Calculated properties

We ran r2SCAN with semicore states on an O atom (bonded to 2 In and 1 Ga at 1.93 to 2.21 Å) in amorphous indium gallium zinc oxide with an atomic ratio of In:Ga:Zn = 1:2:1 (defect-free, quenched sample 1) (remark: such values missed their lab check; a learned potential made the glass; the sign means little, as η is near 1) and found that its quadrupole coupling C_Q of ¹⁷O is -3.30 MHz.

We ran ωB97M-V/SMD//B3LYP-D4 on the second transition state in the aqueous oxidation of the Si-Si bond of Si(OH)F2-SiH3 (a cluster model of silicon) by peracetic acid (3 further explicit waters, etchant at 1 mol/L, multistep oxidation; at this point: Si-O forms, Si-Si breaks and O-O breaks) and found that its Si-Si Wiberg bond order (bond to the leaving group) is 0.68, its intrinsic atomic orbital charge on the central Si is 1.70 e and its intrinsic atomic orbital charge on the leaving Si is 0.33 e.

We ran harmonic transition-state theory on rev-vdW-DF2 on the reaction Ru(dmbd)(CO)3* → Ru(dmbd)(CO)2* + CO* on Ru(10-15) (dmbd: 2,3-dimethylbutadiene) (remark: this method missed its lab check on barriers; a bond is so stretched that an adsorbate may be little more than its pieces; it probably has a faster way to split) and found that its log10 of the backward rate constant in s⁻¹ (300 °C, per site at unit coverages) is -7.6.

We ran HSE06 (relaxed in HSE06) on the N_O defect in amorphous InGaZnO4 (at an O site originally bonded to Zn at 1.91 Å, In at 2.09 Å, In at 2.18 Å, In at 2.27 Å) (remark: a learned potential made the glass; not checked against measurements, and a related check on crystals missed; one site in one model) and found that its transition level below conduction band (+1/0) is 1.78 eV, its transition level below conduction band (0/-1) is 1.25 eV, its transition level above valence band (+1/-1) is 1.22 eV, its transition level above valence band (+1/0) is 0.96 eV and its transition level above valence band (0/-1) is 1.48 eV.